Calculated properties

Task: estimate the harmonic transition-state theory on RPBE//rev-vdW-DF2 result for the reaction Ru(CO)4* → Ru(CO)3* + CO* on Al-terminated RuAl(100) precovered with 7.4 CO per nm² (1.07 nm² cell) (remark: an adsorbed state may be short-lived; may be too fast, as any rise to the separated fragments isn't counted).
Answer: log10(kf/s⁻¹) at 200 °C 10.8, log10(kf/s⁻¹) at 300 °C 11.1 and log10(kf/s⁻¹) at 400 °C 11.4

Task: estimate the harmonic transition-state theory on optB88-vdW//rev-vdW-DF2 result for the reaction Mo(PhMe)2* → Mo(cyclo[C(CH2)CHCHCHCHCH])(PhMe)* + H* on Mo(110) precovered with 9.1 H per nm² (slab area 1.75 × 10⁻¹⁴ cm² per cell) (remark: the same calculation in rev-vdW-DF2 missed its lab check on clean surfaces' barriers; may be too fast, as any rise to the separated fragments isn't counted).
Answer: log10(kf/s⁻¹) at 200 °C 10.4, log10(kf/s⁻¹) at 300 °C 10.9 and log10(kf/s⁻¹) at 400 °C 11.2

Q: What does harmonic transition-state theory on rev-vdW-DF2 give for the elementary step Al(CH3)2ClI* → Al(CH3)2I* + Cl* on the Al/Cu-terminated η2-CuAl(001) surface, with cell axes ordered b < c < a (remark: this method missed its lab check on barriers)?
A: The log10(kf/s⁻¹) at 200 °C is 6.0, the log10(kf/s⁻¹) at 300 °C is 7.1, the log10(kf/s⁻¹) at 400 °C is 7.9 and the 300 °C reverse rate constant per site at unit coverages, log10(k/s⁻¹) is 5.2.

Task: estimate the harmonic transition-state theory on RPBE//rev-vdW-DF2 result for Al(CH3)3* → Al(CH3)2* + CH3* on the (111) face of Al3Sc, Al/Sc-terminated, with 8.6 CH3 nm⁻² preadsorbed (slab area 1.16 × 10⁻¹⁴ cm² per cell) (remark: the barrier may be too high, as the path starts above the reactants' lowest state; the reactant is unbound in this method, so this means little).
Answer: log10(kf/s⁻¹) at 200 °C -19.4, log10(kf/s⁻¹) at 300 °C -14.1 and log10(kf/s⁻¹) at 400 °C -10.4

Task: estimate the harmonic transition-state theory on optB88-vdW//rev-vdW-DF2 result for the surface reaction IrCl3(ads) + B(ads) → IrCl2(ads) + BCl(ads) on Ir(111) bearing 21.3 preadsorbed B per nm² (slab area 1.03 × 10⁻¹⁴ cm² per cell) (remark: the same calculation in rev-vdW-DF2 missed its lab check on clean surfaces' barriers; the surface itself rearranges; it may split as it lands; the saddle has no imaginary mode on a rigid slab; the layer rearranges into a higher form than its reference, and a lower one may exist; the search may have missed a lower arrangement of the layer; the barrier may be too low, as DFT didn't follow the whole path; may be too fast, as any rise to the separated fragments isn't counted).
Answer: log10(kf/s⁻¹) at 200 °C, per site at unit coverages 11.5, log10(kf/s⁻¹) at 300 °C, per site at unit coverages 11.8 and log10(kf/s⁻¹) at 400 °C, per site at unit coverages 12.0

Q: What does harmonic transition-state theory on rev-vdW-DF2 give for the reaction Cu(CH3C(O)CHC(CH2)O)* → Cu* + CH3C(O)CHC(CH2)O* on Al/Cu-terminated θ-CuAl2(101) (remark: this method missed its lab check on barriers; no saddle, as the path falls straight to the products)?
A: The log10(kf/s⁻¹) at 200 °C is 10.8, the log10(kf/s⁻¹) at 300 °C is 11.2, the log10(kf/s⁻¹) at 400 °C is 11.4 and the 300 °C reverse rate constant per site at unit coverages, log10(k/s⁻¹) is 8.0.

Q: What does harmonic transition-state theory on optB88-vdW//rev-vdW-DF2 give for the reaction Al(N(CH3)2)* → Al* + N(CH3)2* on Al-terminated D023-ZrAl3(110) (remark: the same calculation in rev-vdW-DF2 missed its lab check on barriers; the barrier may be too low, as DFT didn't follow the whole path)?
A: The log10(kf/s⁻¹) at 200 °C is 8.0, the log10(kf/s⁻¹) at 300 °C is 9.1, the log10(kf/s⁻¹) at 400 °C is 9.8 and the 300 °C reverse rate constant per site at unit coverages, log10(k/s⁻¹) is 3.8.

Task: estimate the harmonic transition-state theory on RPBE//rev-vdW-DF2 result for cyclo[C(CO)CCHCHCH]* fragmentation to cyclo[CCCHCHCH]* + CO* on the (111) surface of platinum.
Answer: log10(kf/s⁻¹) at 200 °C 4.4, log10(kf/s⁻¹) at 300 °C 6.1, log10(kf/s⁻¹) at 400 °C 7.3 and 300 °C reverse rate constant per site at unit coverages, log10(k/s⁻¹) 4.4